Simulation summary

Formula & Symmetry & Theory & Remark & Result \\
\hline
hexagonal close-packed Pd & - & r2SCAN & - & (ρλ)_max (worst transport axis) 6.31 ×10⁻¹⁶ Ω m²; spin polarization P of the electric current -14 % \\
LaMgTe$_2$ & Amm2 & r2SCAN+rVV10 & - & magnetic moment per atom 0.00 μ_B/atom \\
PtRhTe$_4$ & P2/m & r2SCAN+rVV10 & metallic, and in good metals electrons carry most of the heat & B/G 1.82; longitudinal wave velocity 3.37 km/s; shear-wave speed c$_s$ 1.90 km/s; Debye sound velocity v$_D$ 2.11 km/s; T$_{Debye}$ 216 K; lower limit of lattice thermal conductivity 0.47 W/mK \\
CsCl-type SrTe & - & r2SCAN+rVV10 & - & B/G 2.46; longitudinal wave velocity 3.40 km/s; shear-wave speed c$_s$ 1.75 km/s; Debye sound velocity v$_D$ 1.96 km/s; T$_{Debye}$ 181 K; lower limit of lattice thermal conductivity 0.37 W/mK \\